DFT results

amorphous SiO2 with 4.1 OH per nm², MoOF4 adsorbed on a full inhibitor layer of bis(dimethylamino)dimethylsilane (bound by SiMe2(NMe2)2 + H* → SiC4H12N* + C2H7N; 2.1 per nm²), 1.45 nm² cell, gas at 10 Pa; transition-state theory on optB88-vdW//r²SCAN+rVV10 (remark: not checked against measurements; one patch of a glass that a learned potential made; the slab has a lower form; with estimated vibrations); log10 θ_mol,eq (fractional, non-reactive) at 400 °C: -6.1